First-principles data

Task: estimate the hybrid DFT (HSE06) result for neutral C at an interstitial site in cubic MoZn₃ [Pm-3m] (Zn-rich limit, 32-atom supercell) (remark: doubtful: it includes the strain energy of another functional's geometry).
Answer: formation energy 1.77 eV

Task: estimate the r2SCAN+D3(BJ) result for neutral antisite Se on the Mo sublattice (next to 6 S) in trigonal Mo₃SnS₅Se₃ [P3m1] (36-site supercell, all Δμ = 0 relative to the elemental phases).
Answer: formation energy 5.13 eV

Q: What does MACE-MPA-0 (machine-learned potential) give for neutral antisite Mg on the Cu sublattice in hexagonal Ba₄Mg₂RhCu [P-6m2] (32-site supercell, all Δμ = 0 relative to the elemental phases)?
A: The formation energy is 0.38 eV.

Q: What does mBEEF give for neutral O at an interstitial site in trigonal ordered Sn₀.₀₆₂₅Si₀.₄₃₇₅Ge₀.₅ [P3m1] (32-site supercell, all Δμ = 0 relative to the elemental phases) (remark: doubtful: it includes the strain energy of another functional's geometry)?
A: The formation energy is -2.41 eV.